Calculated properties

## ordered Ga0.125Al0.875N (Cm, no. 8), hydrogen interstitial defect (H_i), an ordered alloy
DFT-HSE06 results
d_min(H–N), q = +1: 1.01 Å
d_min(H–Al), q = -1: 1.75 Å